cubic CdTe in F$\bar{4}$3m, cubic, glide on (111) with slip vector 1/2[1$\bar{1}$0], in the shuffle set, with 10×10²⁰ free holes per cm³ by DFT-r2SCAN (remark: not checked against measurements) -> unstable stacking fault energy (relaxed only along the normal) 449 mJ/m², fraction of the slip at the energy's maximum (relaxed only along the normal) 0.5, greatest restoring stress (relaxed only along the normal) 3.34 GPa